{"formula": "Ge1 In1 O3", "sg": "P3̄1m", "case": "substitutional As impurity at the Ge site (As_Ge), 1 in 6", "xc": "LDA", "remark": "doubtful: it includes the strain energy of another functional's geometry", "substitutional energy [eV]": 2.27}
{"formula": "A15 Mo₃Ir", "case": "substitutional Zn impurity at the Mo site (Zn_Mo), 1 in 24", "xc": "r2SCAN", "average DOS within approximately ±0.4 eV of the Fermi level [states/eV per atom]": 0.926}
{"formula": "As5 Ga1 In7 P3", "sg": "P1", "xc": "B1WC", "computed maximum gap around the Fermi energy [eV]": 0.751, "computed HOMO-LUMO energy gap ΔEHL [eV]": 0.751}
{"formula": "Si1 Ta1 Ti1", "sg": "I4/mmm", "xc": "PBEsol", "average DOS within approximately ±0.4 eV of the Fermi level [states/eV per atom]": 0.587}
{"formula": "Ge5 N6 O3 Re1", "sg": "P1", "case": "middle pair", "xc": "r²SCAN+rVV10", "computed maximum gap around the Fermi energy [eV]": 2.075, "computed HOMO-LUMO energy gap ΔEHL [eV]": 0.687}
{"formula": "O3 Sr1 Tc1", "sg": "Imma", "xc": "r2SCAN", "length of lattice vector a [angstrom]": 5.554, "b-axis lattice constant [angstrom]": 7.856, "c [angstrom]": 5.577}
{"formula": "MgZn4", "sg": "C2/m", "case": "In substituting for Zn (site 1 of 2), 1 in 24", "xc": "MACE-MPA-0 (machine-learned potential)", "substitutional energy [eV]": 0.27}
{"formula": "Ni1 Ru2 W1", "sg": "P4/mmm", "case": "neutral interstitial N (Nᵢ), 32-atom cell, from the pure elements", "xc": "PBEsol", "defect formation energy [eV]": 0.68}
{"formula": "Co2CuAl3", "sg": "P4/mmm", "xc": "PBEsol+DMFT", "largest long-lived d-shell local moment in the paramagnetic state [μ_B]": 0.160, "largest instantaneous d-shell magnetic moment [μ_B]": 1.315, "quasiparticle mass renormalization": 1.352}
{"formula": "As1 Au2 Ba2 Sn1", "sg": "P6̄m2", "xc": "PBEsol", "remark": "doubtful", "average DOS within approximately ±0.4 eV of the Fermi level [states/eV per atom]": 0.462}
{"formula": "Fe1 La1", "sg": "R3̄m", "xc": "HISS", "average DOS within approximately ±0.4 eV of the Fermi level [states/eV per atom]": 0.678, "spin polarisation of the electronic states near the Fermi level [%]": 1.46, "maximum local spin moment [μ_B]": 2.887}
{"formula": "ordered WSe₀.₅Te₁.₅", "sg": "P3̄m1", "case": "substitutional P impurity at the Se site (P_Se), 1 in 8", "xc": "HSE06", "computed HOMO-LUMO energy gap ΔEHL [eV]": 0.000}
{"formula": "Cu1 Ga2 Mg6", "sg": "P6̄2m", "case": "neutral vacancy on the Mg sublattice (V_Mg) (13-fold site), 27-atom cell, from the pure elements", "xc": "vdW-DF2", "remark": "doubtful: it includes the strain energy of another functional's geometry", "defect formation energy [eV]": 0.18}
{"formula": "Ca2 Pd9 Zr1", "sg": "P4/mmm", "case": "neutral vacancy on the Ca sublattice (V_Ca), 24-atom cell", "xc": "OFR2", "average DOS within approximately ±0.4 eV of the Fermi level [states/eV per atom]": 0.789}
{"formula": "HfTi2N2", "sg": "Immm", "case": "(010) surface, 8.2 Å film", "xc": "BEEF-vdW", "average DOS within approximately ±0.2 eV of the Fermi level [states/eV per atom]": 0.554}
{"formula": "Ag1 K2 S4 V1", "sg": "Fddd", "case": "(010) surface, 16.1 Å film", "xc": "HSE06", "ionization potential [eV]": 5.38}